First-principles data

tetragonal Hf2GeH [No. 140] | r²SCAN | average volume per atom: 14.8 Å^3/atom